{"compound": "Ca6Rh5O15", "space_group": "R32", "method": "DFT (r2SCAN)", "electron DOS effective mass [m_0]": 9.0, "effective density of states at the conduction band edge at 300 K [cm^-3]": 6.8e+20, "energy separation to the next conduction band of the same spin [eV]": 0.00, "valence-band hole effective mass [m_0]": 6.1, "m*_DOS,h [m_0]": 5.2, "effective density of states in the valence band at 300 K [cm^-3]": 2.9e+20}
{"compound": "RbCaCoCl5", "space_group": "C2/c", "method": "r2SCAN+U+rVV10", "electron DOS effective mass [m_0]": 7.6, "effective density of states at the conduction band edge at 300 K [cm^-3]": 5.2e+20, "energy separation to the next conduction band of the same spin [eV]": 0.00, "exchange splitting between the conduction band minima of the two spin channels [eV]": 1.57, "valence-band hole effective mass [m_0]": 12, "m*_DOS,h [m_0]": 9.7}
{"compound": "La2CoAlO6", "space_group": "R-3", "method": "r2SCAN+U", "electron DOS effective mass [m_0]": 2.8, "effective density of states at the conduction band edge at 300 K [cm^-3]": 1.2e+20, "energy of the next conduction band above the lowest one [eV]": 0.74, "valence-band hole effective mass [m_0]": 4.1, "m*_DOS,h [m_0]": 12, "effective density of states in the valence band at 300 K [cm^-3]": 1e+21}
{"compound": "K2TaNbO6", "space_group": "P4mm", "method": "DFT (r2SCAN)", "electron DOS effective mass [m_0]": 0.95, "effective density of states at the conduction band edge at 300 K [cm^-3]": 2.3e+19, "energy of the next conduction band above the lowest one [eV]": 0.32, "valence-band hole effective mass [m_0]": 1.7, "m*_DOS,h [m_0]": 3.7, "effective density of states in the valence band at 300 K [cm^-3]": 1.8e+20}